DFT results

## a-InGaZnO4 at a low density of 5.24 g/cm³, Zn atom (neighbours O at 1.91, 1.96, 2.01 and 2.08 Å; nearest metal Zn at 3.11 Å), defect-free, quenched sample 4
r²SCAN ΔSCF results
remark: not checked against measurements; a learned potential made the glass
Zn 2p core-level shift (CLS) from the mean Zn binding energy in the pristine film: -0.48 eV